Within r2SCAN, Co₅Ti₄W in P4/mmm is found to have a magnetic moment of 0.61 μB/atom.
InSc₂Zn₂ in Cmmm was studied in r2SCAN, where its magnetic moment equals 0.00 μB/atom.
FeHf₄Zn in P4/mcc was studied in r2SCAN, where its magnetic moment equals 0.00 μB/atom.
Within r2SCAN, PRuV in P2₁/m is found to have a magnetic moment of 0.00 μB/atom.
Within r2SCAN, Cu₅Fe in C2/m is found to have a magnetic moment of 0.00 μB/atom.
Within r2SCAN, EuZn in Pm3̄m is found to have a magnetic moment of 0.00 μB/atom.
Co₄Pt₅ in I4/mmm was studied in r2SCAN, where its magnetic moment equals 1.05 μB/atom.
Within r2SCAN+U, Ra2MgPuO6 in Fm-3m is found to have a magnetic moment of 0.00 μB/atom.
Cs2KUSe4 in P2/m was studied in r2SCAN+rVV10, where its magnetic moment equals 0.00 μB/atom.
MnO₆Sr₂Ta in C2/m was studied in r2SCAN+U, where its magnetic moment equals 0.00 μB/atom.
CrLaSe₃ in Pnma was studied in r2SCAN, where its magnetic moment equals 0.00 μB/atom.
Within r2SCAN, Ba8Ge2Si in C2/m is found to have a magnetic moment of 0.00 μB/atom.
AcCe₃La₂N₆ in C2/m was studied in r2SCAN, where its magnetic moment equals 0.00 μB/atom.
Ag₃Ni₃O₈Pt in C2/m was studied in r2SCAN+U, where its magnetic moment equals 0.20 μB/atom.
Co₂Rb₂RhS₄ in Fmmm was studied in r2SCAN, where its magnetic moment equals 0.33 μB/atom.
Within r2SCAN, CoFe₂Rh in P4/mmm is found to have a magnetic moment of 2.31 μB/atom.